PBEsol on rescaled r²SCAN geometries predicts that a free-standing 4.06 nm thick (110) film of ScAl (space group Pm-3m) (17 atomic layers, 300 K, current along [001]) (remark: not checked against measurements) has a width-normalised Sharvin conductance GSh/W of 18.9 G₀/nm, an area-normalized ballistic conductance of 0.365 ×10¹⁵ S/m², a ballistic conductance per unit area relative to bulk of 0.980 and a conductivity normalised by its bulk value at the same constant τ of 0.888. DFT (LDA) predicts that wurtzite ZnO with Be on 8.33% of the cation sites ((0001) film at +3% biaxial strain, one quasi-random Zn44Be4O48 cell) (remark: not checked against measurements) has a kt² of 14.8 %.